Computed values

formula, symmetry, method, result
CaP7, "P21/c, No. 14", r2SCAN meta-GGA, stiffness matrix element C11 68.7 GPa; stiffness matrix element C12 27.0 GPa; stiffness matrix element C13 34.0 GPa; stiffness matrix element C22 135 GPa; stiffness matrix element C23 21.3 GPa; stiffness matrix element C33 60.2 GPa
BeP2O6, "P21/c, No. 14", r2SCAN meta-GGA, stiffness matrix element C44 40.9 GPa; stiffness matrix element C55 36.8 GPa; stiffness matrix element C66 28.0 GPa; stiffness matrix element C15 -0.3 GPa; stiffness matrix element C25 -22.4 GPa; stiffness matrix element C35 -34.1 GPa
C14H15BrN2O, "P21, No. 4", r²SCAN+rVV10, stiffness matrix element C44 8.4 GPa; stiffness matrix element C55 4.0 GPa; stiffness matrix element C66 2.9 GPa; stiffness matrix element C15 0.6 GPa; stiffness matrix element C25 0.6 GPa; stiffness matrix element C35 -0.5 GPa
MgCo2B2, "I4/mmm, No. 139", r2SCAN meta-GGA, stiffness matrix element C11 321 GPa; stiffness matrix element C12 157 GPa; stiffness matrix element C13 118 GPa; stiffness matrix element C33 315 GPa; stiffness matrix element C44 115 GPa; stiffness matrix element C66 187 GPa
LaMgAuSi2, "I-4m2, No. 119", r2SCAN meta-GGA, stiffness matrix element C11 167 GPa; stiffness matrix element C12 42.9 GPa; stiffness matrix element C13 64.9 GPa; stiffness matrix element C33 151 GPa; stiffness matrix element C44 59.6 GPa; stiffness matrix element C66 46.4 GPa
Na5Li3Ti2S8, "C2/c, No. 15", r2SCAN meta-GGA, stiffness matrix element C44 23.6 GPa; stiffness matrix element C55 14.6 GPa; stiffness matrix element C66 14.9 GPa; stiffness matrix element C15 -1.7 GPa; stiffness matrix element C25 0.7 GPa; stiffness matrix element C35 2.7 GPa
In3BiSe, "P21/m, No. 11", r²SCAN+rVV10, stiffness matrix element C44 19.4 GPa; stiffness matrix element C55 15.2 GPa; stiffness matrix element C66 15.1 GPa; stiffness matrix element C15 -4.8 GPa; stiffness matrix element C25 2.3 GPa; stiffness matrix element C35 3.8 GPa
Ba2BiAlS5, "Cmc21, No. 36", r²SCAN+rVV10, stiffness matrix element C11 96.6 GPa; stiffness matrix element C12 30.2 GPa; stiffness matrix element C13 37.0 GPa; stiffness matrix element C22 66.7 GPa; stiffness matrix element C23 36.1 GPa; stiffness matrix element C33 62.1 GPa
SrLaSbTe, R3m, r²SCAN+rVV10, stiffness matrix element C11 80.0 GPa; stiffness matrix element C12 22.9 GPa; stiffness matrix element C13 30.9 GPa; stiffness matrix element C33 66.3 GPa; stiffness matrix element C44 35.5 GPa; stiffness matrix element C14 12.6 GPa
LaPd2Ag3, P6/mmm, r2SCAN meta-GGA, stiffness matrix element C11 158 GPa; stiffness matrix element C12 86.9 GPa; stiffness matrix element C13 70.0 GPa; stiffness matrix element C33 177 GPa; stiffness matrix element C44 34.6 GPa
BaIr2Al3, "Cmcm, No. 63", r2SCAN meta-GGA, stiffness matrix element C44 72.1 GPa; stiffness matrix element C55 52.8 GPa; stiffness matrix element C66 43.7 GPa
Y8Zn2Ga, "C2/m, No. 12", r2SCAN meta-GGA, stiffness matrix element C44 42.5 GPa; stiffness matrix element C55 7.6 GPa; stiffness matrix element C66 34.5 GPa; stiffness matrix element C15 0.9 GPa; stiffness matrix element C25 -1.1 GPa; stiffness matrix element C35 -7.3 GPa